bimolecular oxidative-addition reaction between IrH(PF3)3(g) and NH3(g) producing IrH2(NH2)(PF3)3(g)
functional: ωB97X-D3(BJ)
remark: a species has a lower, rearranged form; the path may end in a higher isomer of the product; a species is a high-lying triplet, not what would really form
net atomic charge of Ir in the product from Hirshfeld population analysis: -0.09 e

the gas-phase oxidative addition IrCl(CO)2 + CH3CH2I → Ir(C2H5)ClI(CO)2
functional: ωB97X-D3(BJ)
net atomic charge of Ir in the product from Hirshfeld population analysis: 0.21 e